DFT results

Crystal, Space group, Case, Functional, Calculated direct band gap [eV], experiment
tetragonal GaIn₃N₄, #121, "ε_biax = +3% in the (001) plane, all other strains zero", HSE06, 0.648, -
tetragonal LiNSr, #131, -, HSE06, 1.761, -
ZrTeS4, P2/m, -, rVV10, 1.063, -
Mg2SiO4, P-3m1, "+3.6% uniaxial strain along [11-20], other dimensions held", r2SCANh, 6.262, "unstrained Mg2SiO4 (forsterite, Pnma): band gap 8.4 eV (single crystal)"